Compound; Space group; System; Theory; Remark; Result
WC-type TaC(11-20) surface; -; 10.6-Å-thick slab; r²SCAN+SOC; -; N(E) within ~0.2 eV of EF 0.522 states/eV per atom
In3GaTe4; P-1; (010) surface, 13.9 Å film; r2SCAN; -; N(E) within ~0.2 eV of EF 0.243 states/eV per atom
B3N2P(11-20) surface; #156; 4.1-Å-thick slab; PBE; -; N(E) within ~0.2 eV of EF 0.125 states/eV per atom
NiSn(110) surface; #62; 9.6-Å-thick slab; PBEsol; -; N(E) within ~0.2 eV of EF 0.512 states/eV per atom
Ni2P2As3F3; #8; 2D sheet, 2-layer-thick film; rev-vdW-DF2; doubtful; N(E) within ~0.2 eV of EF 0.232 states/eV per atom
Fe3NiP2(100) surface; #31; 5.3-Å-thick slab; PBEsol; -; "N(E) within ~0.2 eV of EF 0.952 states/eV per atom; spin polarization around the Fermi energy -31.24 %; max. atomic spin moment ms 2.144 Bohr magnetons"
anti-rutile Ti2N; -; -; PBEsol; -; N(E) within ~0.2 eV of EF 0.499 states/eV per atom
orthorhombic MnP(001) surface; -; 8.8-Å-thick slab; PBE; -; "N(E) within ~0.2 eV of EF 0.633 states/eV per atom; spin polarization around the Fermi energy -37.87 %; max. atomic spin moment ms 2.255 Bohr magnetons"
In; -; (111) surface slab, thickness of about 10 Å, with substitution of the outermost In by Mg; r2SCAN; doubtful; N(E) within ~0.2 eV of EF 0.313 states/eV per atom
ordered CrSe0.5Te0.5; #99; 2D sheet, 3-layer-thick film; PBE; doubtful; "N(E) within ~0.2 eV of EF 0.795 states/eV per atom; spin polarization around the Fermi energy 42.16 %"
Li3InGa(11-20) surface; #160; 9.2-Å-thick slab; RPBE; doubtful; N(E) within ~0.2 eV of EF 0.316 states/eV per atom
ordered In0.5Ga0.5Bi(001) surface; #115; 4.8-Å-thick slab; PBEsol; doubtful; N(E) within ~0.2 eV of EF 0.297 states/eV per atom
PdNi3; Pmmn; -; PBEsol; -; "N(E) within ~0.2 eV of EF 1.933 states/eV per atom; spin polarization around the Fermi energy -82.69 %; max. atomic spin moment ms 0.693 Bohr magnetons"
Cu; -; (111) surface slab, thickness of about 8 Å, with substitution of the outermost Cu by Fe; PBE; -; "N(E) within ~0.2 eV of EF 0.998 states/eV per atom; spin polarization around the Fermi energy -60.49 %; max. atomic spin moment ms 2.598 Bohr magnetons"
rhombohedral Sb(0001) surface; -; 18.4-Å-thick slab; WC; -; N(E) within ~0.2 eV of EF 0.108 states/eV per atom
Zr2AlN3; #139; -; PBEsol; -; N(E) within ~0.2 eV of EF 0.199 states/eV per atom